DFT results

1. MgNi2B2O6 (Pnnm, no. 58), neutral O monovacancy (V_O), at the O-rich extreme: r²SCAN+U formation energy 7.0 eV
2. Sc2O2S (P6_3/mmc, no. 194): HSE06 hybrid DFT calculated least direct gap 3.78 eV
3. Mg15Cs2H32 (C2/m, no. 12): r²SCAN+rVV10 magnetic moment 0.0 μB per atom
4. Ti8O15 (C2/m): r2SCAN meta-GGA (remark: the magnetic order is undecided) magnetic moment 0.0 μB per atom
5. LaInSbN (R3m): r2SCAN meta-GGA bulk modulus 69 GPa
6. LiGeSi3As4 (Pbam): r²SCAN+rVV10, for its lowest face surface energy 0.31 J/m², ionisation energy of the face 4.87 eV
7. SiPSe (P2_1/c, no. 14): r²SCAN+rVV10 shear modulus 18 GPa, Young's modulus 44 GPa
8. MnGeO4 (Pbcn, no. 60): HSE06 hybrid DFT calculated least direct gap 3.70 eV, calculated band gap with spin-orbit coupling 3.67 eV
9. Zn13Sb2O16F4 (I-4, no. 82): HSE06 hybrid DFT calculated least direct gap 2.77 eV, density 5.91 g/cm³, energy above competing phases 42 meV/atom
10. Nb4Li2O11 (C2/c, no. 15): r2SCAN meta-GGA volume 12 Å³ per atom
11. Pd2Ni3Co (C2/m, no. 12): r2SCAN meta-GGA formation energy 0.1 eV per atom
12. SnS2 (Fd-3m, no. 227): r²SCAN+rVV10 shear modulus 31 GPa, Young's modulus 76 GPa
13. half-Heusler SnPtHf: r²SCAN+rVV10 density 12.93 g/cm³, cohesive energy 6.51 eV/atom
14. Ti2O2N (0001) surface (P-3m1, no. 164): r2SCAN meta-GGA work function 5.6 eV
15. BaSiP2 (I4/mcm, no. 140): r²SCAN+rVV10 formation energy -0.8 eV per atom
16. SbAs3O9 (P21/c), (011) surface: r2SCAN meta-GGA ionization energy 8.1 eV
17. Ni5Pa (P6/mmm, no. 191): r2SCAN meta-GGA root-mean-square Fermi velocity 2.20 10⁵ m/s, plasma frequency along a 2.91 eV, plasma frequency along b 2.91 eV, plasma frequency along c 3.71 eV
18. Ga3Na3SiSe8 (P-1, no. 2): r²SCAN+rVV10 volume 26 Å³ per atom
19. Na2Y14RhO14I14Br5 (P-1): r2SCAN meta-GGA volume 26 Å³ per atom
20. V5O9 (C2/m, no. 12): r2SCAN meta-GGA formation energy -2.6 eV per atom; vs experiment: V5O9 (P-1): formation enthalpy -3380.4 kJ/mol (298 K)
21. KC2PO4N4H6 (Fdd2): r2SCAN meta-GGA magnetic moment 0.0 μB per atom
22. Ta2WC3 (Pnma), (111) surface: r2SCAN meta-GGA surface energy 3.0 J/m²
23. Zr4Ge3Si5 (101) surface (Amm2, no. 38): r2SCAN meta-GGA surface energy 1.4 J/m²
24. Li2Mg2Hg3Al2S9 (Cm): r²SCAN+rVV10 formation energy -1.1 eV per atom
25. Ba5CuAs3 (P63/mcm): r²SCAN+rVV10 magnetic moment 0.0 μB per atom
26. Ga4Au7Ni12 (C2/m, no. 12): r2SCAN meta-GGA calculated band gap 0.0 eV
27. MnFe6B2 (Immm): r2SCAN meta-GGA magnetic moment 2.0 μB per atom
28. AlPdCaSi2 (112) surface (I-4m2, no. 119): the study of adsorption in HSE06 (starting from r²SCAN's structures) adsorption energy of O by HSE06 -1.37 eV
29. In2Pt3 (P6_3/mmc, no. 194): r2SCAN meta-GGA volume 19 Å³ per atom
30. YbPtInGa (Pnma), (001) surface: r2SCAN meta-GGA adsorption energy of whole H2 in r2SCAN -0.14 eV
31. Ir3Sr2O9 (010) surface (Cmcm, no. 63): r2SCAN meta-GGA (remark: on (010), next to O and Sr) energy of H2's fragments side by side in r2SCAN 0.17 eV
32. Ta2Hf (C2/m, no. 12): r2SCAN meta-GGA bulk modulus 155 GPa